A-La$_{2}$O$_{3}$, Ge–Hf defect pair (GeLa–HfLa) / DFT-HSE06 (remark: shallow levels aren't counted) / maximum stable defect charge q 2 e
monoclinic ZrO$_{2}$ (P2$_{1}$/c, #14), Si on the Zr site (SiZr) / DFT-HSE06 (remark: shallow levels aren't counted) / maximum stable defect charge q 1 e
monoclinic HfO$_{2}$, Al–vacancy defect pair (AlHf–VO) / DFT-HSE06 (remark: shallow levels aren't counted) / maximum stable defect charge q 2 e / lower limit of the stable charge-state range -2 e
alpha-quartz SiO$_{2}$ (P3$_{2}$21, #154), Ga–P defect pair (GaSi–PSi) / DFT-HSE06 (remark: shallow levels aren't counted) / maximum stable defect charge q 1 e
cubic In$_{2}$O$_{3}$, Ga on the In site (GaIn) / DFT-HSE06 (remark: shallow levels aren't counted) / maximum stable defect charge q 1 e / lower limit of the stable charge-state range 0 e
4H-SiC, Cl–vacancy defect pair (ClC–VC) / DFT-HSE06 (remark: Cl_C–v_C(+5) may not be converged; shallow levels aren't counted) / maximum stable defect charge q 5 e
wurtzite GaN (P6$_{3}$mc, #186), C–N defect pair ($\mathrm{C_{Ga}}$–$\mathrm{N_{i}}$) / DFT-HSE06 (remark: shallow levels aren't counted) / maximum stable defect charge q 3 e / lower limit of the stable charge-state range 0 e
zinc blende GaP, Ga vacancy (VGa) / DFT-HSE06 (remark: v_Ga can rearrange into a lower defect; shallow levels aren't counted) / maximum stable defect charge q 0 e / lower limit of the stable charge-state range -3 e
HfZrO4 (Pc), Mg on Hf's site next to a vacancy of O, an ordered alloy / DFT-HSE06 (remark: the host may rearrange around Mg_Hf–v_O(+2); a lower state of Mg_Hf–v_O(+2) may be missing; shallow levels aren't counted) / maximum stable defect charge q 2 e
cubic Y$_{2}$O$_{3}$, H in an interstitial position ($\mathrm{H_{i}}$) / DFT-HSE06 (remark: shallow levels aren't counted) / maximum stable defect charge q 1 e / lower limit of the stable charge-state range -1 e
C (Fd-3m), Ge on C's site next to Mg on C's site / DFT-HSE06 (remark: shallow levels aren't counted) / maximum stable defect charge q 1 e / lower limit of the stable charge-state range -2 e
beta-Ga$_{2}$O$_{3}$ (C2/m, #12), Al–Mg defect pair (AlGa–MgGa) / DFT-HSE06 (remark: shallow levels aren't counted) / maximum stable defect charge q 1 e / lower limit of the stable charge-state range -1 e